1. monoclinic BaCa₂Ga₂ (C2/m): DFT-r2SCAN Fermi-level DOS projected onto Ba 5d orbitals (per eV per Ba atom) 0.81, Fermi-level DOS projected onto Ca 3d orbitals (per eV per Ca atom) 0.48, Fermi-level DOS projected onto Ga 4s orbitals (per eV per Ga atom) 0.021, Fermi-level DOS projected onto Ga 4p orbitals (per eV per Ga atom) 0.73
2. trigonal Mg₃Ni₂Rh (P3̄m1): DFT-r2SCAN Fermi-level DOS projected onto Ni 3d orbitals (per eV per Ni atom) 0.17, Fermi-level DOS projected onto Rh 4d orbitals (per eV per Rh atom) 0.18